sphalerite-type cadmium telluride, Ge atom occupying a Te lattice site (Ge_{Te}) by r2SCAN+rVV10 -> Q_Bader(Ge), q = +2 0.15 e, Q_Bader(Ge), q = -2 -0.44 e